[scalar-relativistic r2SCAN] single gas-phase pair of neutral Na and Os atoms, lowest electronic state located, positive if the negative end points away from Os: dipole moment (2 Å apart) = -4.49 D, dipole moment (2.2 Å apart) = -4.84 D, dipole moment (2.4 Å apart) = -5.29 D
[ωB97M-V without VV10//ωB97X-D3(BJ)] gaseous Li(OH), name: hydroxolithium: dipole moment = 4.47 D
[PBE0-D3(BJ)] gaseous ReI (remark: a ground state's spin is unsure): dipole moment = 2.30 D, HOMO energy = -5.68 eV, calculated HOMO-LUMO gap = 2.54 eV, zero-point energy = 1.0 kJ/mol, standard entropy at 298 K = 288 J/(mol K), harmonic wavenumber of the strongest infrared band = 171 cm-1
[ωB97X-D3(BJ)] gaseous Mo(CH3O)(OH)Cl3: dipole moment = 4.31 D
[ωB97M-V without VV10//ωB97X-D3(BJ)] gaseous WCl4, name: tungsten tetrachloride: dipole moment = 0.00 D
[ωB97X-D3(BJ)] gaseous MoH(cyclo[NSiH2NHSiH2])(CO)5: dipole moment = 0.61 D
[ωB97M-V without VV10//ωB97X-D3(BJ)] gaseous MnI(CO), name: carbonyliodomanganese: dipole moment = 2.41 D
[PBE0-D3(BJ)] gaseous Ti(NMe2)3(OtBu): dipole moment = 0.46 D, HOMO energy = -5.86 eV, calculated HOMO-LUMO gap = 5.52 eV, zero-point energy = 971.8 kJ/mol, standard entropy at 298 K = 664 J/(mol K), harmonic wavenumber of the strongest infrared band = 2967 cm-1
[ωB97M-V without VV10//ωB97X-D3(BJ)] gaseous YCl3(AsH3), name: (arsine)trichloroyttrium: dipole moment = 3.49 D
[PBE0-D3(BJ)] gaseous NiCl2: dipole moment = 0.00 D, HOMO energy = -9.29 eV, calculated HOMO-LUMO gap = 4.77 eV, zero-point energy = 6.3 kJ/mol, standard entropy at 298 K = 284 J/(mol K)
[PBE0-D3(BJ)] gaseous TaEt5: dipole moment = 1.92 D, HOMO energy = -6.55 eV, calculated HOMO-LUMO gap = 5.48 eV, zero-point energy = 844.4 kJ/mol, standard entropy at 298 K = 566 J/(mol K), harmonic wavenumber of the strongest infrared band = 3029 cm-1
[ωB97X-D3(BJ)] gaseous Hf(OSi(NH2)3)(CH3O)(MeCp)2: dipole moment = 1.40 D